r2SCAN+rVV10 gives polar orthorhombic (Pca21) HfO2 with La on 6.25% of the cation sites and Nb on 6.25% of the cation sites ((001) film at -2% biaxial strain, one quasi-random Hf28La2Nb2O64 cell) an average dynamical charge of La, Born (transverse) of 4.38 e, an average dynamical charge of Hf, Born (transverse) of 5.24 e, an average dynamical charge of Nb, Born (transverse) of 6.20 e and an average dynamical charge of O, Born (transverse) of -2.62 e.